DFT results

According to ωB97M-V//r2SCAN+rVV10, SiMe3(NHSiMe3) adsorbed on hydroxylated bixbyite In2O3(111), with 3.4 bridging OH per nm² (coverage 0.56 per nm², intact) (remark: not checked against measurements) has a ΔE_ads (negative means binding) of -1.06 eV. According to r2SCAN ΔSCF, an O atom (bonded to 2 Ti at 1.94 to 2.07 Å and 1 Zr at 2.01 Å; 2.7 Å from the defect's centre; 1.7 Å into the monoclinic ZrO2(010) from the electrode's outer plane) at F on O's site (2.0 Å into the monoclinic ZrO2(010) from the electrode's outer plane) in a stack of metal-insulator-metal stack of monoclinic (010) ZrO2 with (001) TiN electrodes and an additional oxygen dose of 5.5 × 10¹⁴ atoms/cm² (remark: atoms' shifts narrowly missed their lab check; one small model of the interface) has an O 1s binding energy shift with respect to the same atom without the defect of 0.12 eV.